Computed values

| compound | method | shortest bond from adsorbate C to surface Mo [Å] | shortest bond from adsorbate O to surface Mo [Å] | C-H bond length within the adsorbate [Å] | C-C bond length within the adsorbate [Å] | C-O bond length within the adsorbate [Å] |
|---|---|---|---|---|---|---|
| CH$_2$C(O)O on Mo(111) | rev-vdW-DF2 | 2.34 | 2.04 | 1.10 | 1.46 | 1.32 |